When the reaction MoCl5 → MoCl5* (between the inhibitors) at a full inhibitor layer of acetylacetone (enol) (bound by Hacac → C5H7O2* + ½ H2; 2.5 per nm²) on bare Ru(0001) (1.57 nm² cell) is calculated with optB88-vdW//r2SCAN+rVV10 (remark: not checked against measurements; its electronic state is in doubt; the inhibitors move aside, over an unknown barrier), the reaction energy to the adsorbed products, relative to the separated reactants is -3.31 eV.

When a C atom (in C6H18N3Zr; bonded to 3 H and N; one of 6 alike) of the adsorbed product of the step O-H* + Zr(NMe2)4 → O-Zr(NMe2)3* + HNMe2 on hydroxylated (-111) face of monoclinic-phase ZrO2 bearing 4.5 bridging OH groups per square nanometer (surface concentration Γ = 0.75 nm⁻²) is calculated with HSE06 ΔSCF on r2SCAN+rVV10 geometries (remark: not checked against measurements; the product may have lower forms), the change in C 1s binding energy from that of C bonded to 3 H and N in tetrakis(dimethylamino)zirconium vapour is -0.88 eV.

We ran binary-encounter-Bethe (BEB) theory on Hartree-Fock orbitals with an ωB97M-V threshold on gaseous TiF4(SMe2) (name: (dimethyl sulfide)tetrafluorotitanium) (remark: not checked against measurements; Hartree-Fock's electronic state may differ from DFT's) and found that its total electron-impact ionization cross section at 100 eV is 14.5 Å², its total electron-impact ionization cross section at 200 eV is 12.6 Å², its total electron-impact ionization cross section at 500 eV is 7.94 Å² and its total electron-impact ionization cross section at 1000 eV is 4.97 Å².

When breakdown of CH3NH already adsorbed on Al/Rh-terminated RhAl(110) into CH3* and NH* is calculated with rev-vdW-DF2, the r(C···N) of the scissile bond in the transition structure is 2.01 Å, the ν_imag of the transition state (magnitude, slab frozen) is 587 cm⁻¹, the net adsorbate charge at the transition state from Bader analysis is -1.10 e and the ΔZPE‡ (forward) is -0.16 eV.

When interstitial Pt in alpha-quartz SiO2 (P3221) is calculated with G₀W₀@r2SCAN + r2SCAN relaxation energies (remark: a lower state may be missing; spin-orbit coupling matters here, and is left out; less sure for a partly filled d or f shell; an unsure finite-size correction; the host's gap may be too narrow; not converged with the cell's size; not checked against measurements), the (+/2+) defect level above the top of the valence band is 2.38 eV.

We ran r2SCAN+rVV10 on the reaction Ru(dmpd)2 → Ru(dmpd)* + dmpd* (Ru(dmpd)2 = bis(2,4-dimethylpentadienyl)ruthenium) on bare W(110) slab (supercell area of 1.13 nm²) (remark: not checked against measurements) and found that its reaction energy to the adsorbed products, relative to the separated reactants is -5.63 eV.

We ran transition-state theory on RPBE with PBEsol's prefactor on a lone aluminum adatom at an A step on Al(111) whose edge has manganese in every second site (remark: the same calculation in r2SCAN+rVV10 missed its lab check on barriers; the added element's arrangement is assumed; only a scale, as the barrier is under 3 kT) and found that its k_ex,down per path (T = 25 °C) is 2e+12 s⁻¹, its k_ex,down per path (T = 100 °C) is 2.1e+12 s⁻¹, its k_ex,down per path (T = 250 °C) is 2.3e+12 s⁻¹ and its k_ex,down per path (T = 400 °C) is 2.3e+12 s⁻¹.

We ran transition-state theory on rev-vdW-DF2//r2SCAN+rVV10 on trichloro(cyclopentadienyl)hafnium adsorbed on TiN(111) terminated by a full O overlayer where the next N plane would sit, with one H per three O (0.93 nm² supercell, gas pressure 10 Pa) (remark: not checked against measurements) and found that its log10 of the equilibrium fractional coverage by the intact molecule at 250 °C, ignoring reactions is -6.9.

When Mo at the Σ9 (221)[1-10] symmetric tilt grain boundary in fcc Cu (substituting for Cu, 1.3 solute atoms per nm²) is calculated with PBEsol + Landauer transport (remark: the same calculation in r2SCAN missed its lab check on pure metals' clean boundaries; what a magnetic solute adds depends strongly on the functional; the functionals differ on the solute's moment; may not be converged; its magnetic state is unsure), the change in specific resistance relative to the clean grain boundary is 0.313 fΩ m², the AR is 0.559 fΩ m², the mean electron reflectance is 38.9 % and the area-normalised Landauer conductance, G/A is 0.6961 ×10¹⁵ S/m².

When I⁻ formation via the gas-phase ion-pair process BI + e → I⁻ + B⁺ + e is calculated with PBE0-D3(BJ)//ωB97X-D3(BJ) (remark: not checked against measurements), the thermodynamic threshold (T = 0 K) is 9.15 eV.

When an In atom (bonded to 5 O and 1 H; to 6 O without the defect; 2.25 Å from the defect) at an O vacancy holding two H (charge +2; as one H on metal and a hydroxyl; the missing O was bonded to 1 In and 2 Zn; nearest metals Zn at 1.9 Å, In at 2.2 Å, Zn at 2.4 Å, In at 3.1 Å and Zn at 3.6 Å) in amorphous mixed oxide of indium, gallium and zinc in the atomic proportions 2:1:3 is calculated with r²SCAN (remark: such values missed their lab check, which had only other elements; a learned potential made the glass), the ¹¹⁵In nuclear quadrupole coupling constant (C_Q) is -304 MHz and the asymmetry η_Q of the quadrupole coupling tensor is 0.64.

When the reaction O-H* + Hf(NMe2)4 → O-Hf(NMe2)3* + HNMe2 (Hf(NMe2)4 = tetrakis(dimethylamido)hafnium) at a full inhibitor layer of chlorotrimethylsilane (bound by SiMe3Cl + H* → SiC3H9* + HCl; 2.5 per nm²) on amorphous HfO2 with 6.7 OH per nm² (1.19 nm² cell, gas at 10 Pa) is calculated with transition-state theory on rev-vdW-DF2//r2SCAN+rVV10 (remark: not checked against measurements; a surface atom is drawn up, over an unknown barrier; from a constrained structure, not a true saddle; one patch of a glass that a learned potential made; the true top may be higher; with estimated vibrations), the log10 of the net turnover frequency in s⁻¹ at 150 °C, neglecting competing reactions is -16.3, the log10 of the net turnover frequency in s⁻¹ at 250 °C, neglecting competing reactions is -14.2 and the log10 of the net turnover frequency in s⁻¹ at 350 °C, neglecting competing reactions is -12.8.